First-principles data

MoF2 adsorbed on Si-terminated tetragonal MoSi2(112) | rev-vdW-DF2 (remark: the surface itself rearranges; some starts fell apart, so it may be short-lived) | shortest bond from adsorbate Mo to surface Si: 2.31 Å | shortest bond from adsorbate Mo to surface Mo: 2.36 Å | shortest bond from adsorbate F to surface Si: 1.70 Å | longest Mo-F bond length within the adsorbate: 2.53 Å